According to r2SCAN, B on Si's site next to In on Si's site in diamond cubic Si (Fd-3m) has a complex binding energy (energy cost of separating the pair) for (B$_{Si}$-In$_{Si}$)′′ from B$_{Si}$′ + In$_{Si}$′ of -0.20 eV.

At the r2SCAN level, the complex formed by the In vacancy and Si on the Ga site in CuAu-I ordered InGaAs$_{2}$ (P$\bar{4}$m2) (an ordered alloy) (remark: Si_Ga–v_In(-1) can rearrange into a lower defect; Si_Ga–v_In can rearrange into a lower defect; v_In can rearrange into a lower defect) shows a complex binding energy (energy cost of separating the pair) for (Si$_{Ga}$-V$_{In}$)′ from Si$_{Ga}^{•}$ + V$_{In}$′′ of 0.64 eV.

At the PBE0 level, the complex formed by the Mg vacancy and Na on the Mg site in cubic magnesium monoxide (MgO) (Fm$\bar{3}$m) shows a complex binding energy (energy cost of separating the pair) for (Na$_{Mg}$-V$_{Mg}$)$^{•}$ from Na$_{Mg}^{×}$ + V$_{Mg}^{•}$ of 0.79 eV, a complex binding energy (energy cost of separating the pair) for (Na$_{Mg}$-V$_{Mg}$)$^{×}$ from Na$_{Mg}$′ + V$_{Mg}^{•}$ of 0.76 eV, a complex binding energy (energy cost of separating the pair) for (Na$_{Mg}$-V$_{Mg}$)′ from Na$_{Mg}$′ + V$_{Mg}^{×}$ of 0.43 eV, a complex binding energy (energy cost of separating the pair) for (Na$_{Mg}$-V$_{Mg}$)′′ from Na$_{Mg}$′ + V$_{Mg}$′ of -0.18 eV and a complex binding energy (energy cost of separating the pair) for (Na$_{Mg}$-V$_{Mg}$)′′′ from Na$_{Mg}$′ + V$_{Mg}$′′ of -0.88 eV.

According to HSE06, the complex formed by N on the P site and Mg on the Ga site in 3C-gallium monophosphide has a complex binding energy (energy cost of separating the pair) for p-type limit, E$_{F}$ = E$_{v}$ of 0.77 eV, a complex binding energy (energy cost of separating the pair) for E$_{F}$ = E$_{v}$ + E$_{g}$/2 of 0.77 eV, a complex binding energy (energy cost of separating the pair) for n-type limit, E$_{F}$ = E$_{c}$ of 0.77 eV and a complex binding energy (energy cost of separating the pair) for neutral defects of 0.77 eV.

At the PBE0 level, the complex formed by the B vacancy and C on the B site in hexagonal boron nitride (remark: v_B can rearrange into a lower defect) shows a complex binding energy (energy cost of separating the pair) for (C$_{B}$-V$_{B}$)$^{×}$ from C$_{B}^{•}$ + V$_{B}$′ of 1.67 eV, a complex binding energy (energy cost of separating the pair) for (C$_{B}$-V$_{B}$)′ from C$_{B}^{×}$ + V$_{B}$′ of 2.69 eV and a complex binding energy (energy cost of separating the pair) for (C$_{B}$-V$_{B}$)′′ from C$_{B}^{×}$ + V$_{B}$′′ of 2.56 eV.

According to HSE06, the complex formed by Zr on the Al site and O on the N site in 2H-aluminium nitride has a complex binding energy (energy cost of separating the pair) for (O$_{N}$-Zr$_{Al}$)$^{••}$ from O$_{N}^{•}$ + Zr$_{Al}^{•}$ of -0.55 eV, a complex binding energy (energy cost of separating the pair) for (O$_{N}$-Zr$_{Al}$)$^{•}$ from O$_{N}^{•}$ + Zr$_{Al}^{×}$ of 0.43 eV, a complex binding energy (energy cost of separating the pair) for (O$_{N}$-Zr$_{Al}$)$^{×}$ from O$_{N}^{•}$ + Zr$_{Al}$′ of 1.24 eV, a complex binding energy (energy cost of separating the pair) for (O$_{N}$-Zr$_{Al}$)′ from O$_{N}$′ + Zr$_{Al}^{×}$ of 1.57 eV and a complex binding energy (energy cost of separating the pair) for (O$_{N}$-Zr$_{Al}$)′′ from O$_{N}$′ + Zr$_{Al}$′ of 1.47 eV.

According to r2SCAN, Ga on In's site next to a vacancy of In in bixbyite In2O3 (Ia-3) has a complex binding energy (energy cost of separating the pair) for (Ga$_{In}$-V$_{In}$)$^{×}$ from Ga$_{In}^{×}$ + V$_{In}^{×}$ of 0.43 eV, a complex binding energy (energy cost of separating the pair) for (Ga$_{In}$-V$_{In}$)′ from Ga$_{In}^{×}$ + V$_{In}$′ of 0.34 eV and a complex binding energy (energy cost of separating the pair) for (Ga$_{In}$-V$_{In}$)′′′ from Ga$_{In}^{×}$ + V$_{In}$′′′ of 0.03 eV.

At the PBE0 level, the complex formed by Ti on the Ga site and Sn on the Ga site in β-gallium sesquioxide (C2/m) shows a complex binding energy (energy cost of separating the pair) for (Sn$_{Ga}$-Ti$_{Ga}$)$^{••}$ from Sn$_{Ga}^{•}$ + Ti$_{Ga}^{•}$ of -0.38 eV and a complex binding energy (energy cost of separating the pair) for (Sn$_{Ga}$-Ti$_{Ga}$)$^{•}$ from Sn$_{Ga}^{•}$ + Ti$_{Ga}^{×}$ of 0.01 eV.

According to HSE06, the complex formed by In on the Cd site and Ag on the Cd site in sphalerite-type cadmium(II) telluride has a complex binding energy (energy cost of separating the pair) for p-type limit, E$_{F}$ = E$_{v}$ of 0.16 eV, a complex binding energy (energy cost of separating the pair) for E$_{F}$ = E$_{v}$ + E$_{g}$/2 of 0.32 eV, a complex binding energy (energy cost of separating the pair) for n-type limit, E$_{F}$ = E$_{c}$ of 0.32 eV and a complex binding energy (energy cost of separating the pair) for neutral defects of 1.68 eV.

At the HSE06 level, interstitial N next to interstitial O in 4H-SiC (P63mc) (remark: N_i–O_i can rearrange into a lower defect; N_i can rearrange into a lower defect) shows a complex binding energy (energy cost of separating the pair) for p-type limit, E$_{F}$ = E$_{v}$ of 2.06 eV, a complex binding energy (energy cost of separating the pair) for n-type limit, E$_{F}$ = E$_{c}$ of 0.64 eV and a complex binding energy (energy cost of separating the pair) for neutral defects of 1.17 eV.

At the HSE06 level, the complex formed by P on the Si site and O on the N site in beta-trisilicon tetranitride (P6$_{3}$/m) (remark: some electrons of O_N–P_Si(-4) may be the host's own; O_N–P_Si(-4) may not be converged; the host may rearrange around O_N(-1); some electrons of P_Si(-3) may be the host's own) shows a complex binding energy (energy cost of separating the pair) for (O$_{N}$-P$_{Si}$)′′′′ from O$_{N}$′ + P$_{Si}$′′′ of 1.13 eV.

At the r2SCAN level, N on O's site next to Si on Hf's site in monoclinic HfO2 (P21/c) (remark: N_O–Si_Hf(+4) has rearranged away from the named sites) shows a complex binding energy (energy cost of separating the pair) for (N$_{O}$-Si$_{Hf}$)$^{••••}$ from N$_{O}^{••••}$ + Si$_{Hf}^{×}$ of 2.42 eV.

According to HSE06, the complex formed by H at an interstitial site and Mg on the Al site in rhombohedral perovskite lanthanum aluminium oxide has a complex binding energy (energy cost of separating the pair) for neutral defects of 5.45 eV.

At the HSE06 level, a vacancy of Hf next to interstitial H in HfSiO4 (I41/amd) (remark: v_Hf(-4) may not be converged) shows a complex binding energy (energy cost of separating the pair) for E$_{F}$ = E$_{v}$ + E$_{g}$/2 of 3.14 eV.

At the HSE06 level, Ca on Ga's site next to interstitial Be in wurtzite GaN (P63mc) shows a complex binding energy (energy cost of separating the pair) for p-type limit, E$_{F}$ = E$_{v}$ of 1.06 eV, a complex binding energy (energy cost of separating the pair) for E$_{F}$ = E$_{v}$ + E$_{g}$/2 of 1.58 eV, a complex binding energy (energy cost of separating the pair) for n-type limit, E$_{F}$ = E$_{c}$ of 1.58 eV and a complex binding energy (energy cost of separating the pair) for neutral defects of 4.29 eV.

According to HSE06, the complex formed by the O vacancy and N on the O site in alpha-quartz germanium(IV) oxide (P3$_{1}$21) (remark: N_O–v_O(+2) has rearranged away from the named sites; a lower state of N_O–v_O(+2) may be missing) has a complex binding energy (energy cost of separating the pair) for (N$_{O}$-V$_{O}$)$^{••}$ from N$_{O}^{×}$ + V$_{O}^{••}$ of 0.57 eV.